Calculations on tetragonal SmSbTe (P4/nmm) (+0.75% shear, axes [110] and [001]) with WC yield a DOS within ~0.2 eV of E_F of 2.691 states/eV per atom, a spin polarization around the Fermi energy of 81.98 % and a maximum site-projected spin moment of 5.455 μ_B. Calculations on orthorhombic RuCoNiSi6 (Imm2) (at 8 gigapascals) with DFT-PBEsol yield a DOS within ~0.2 eV of E_F of 0.316 states/eV per atom.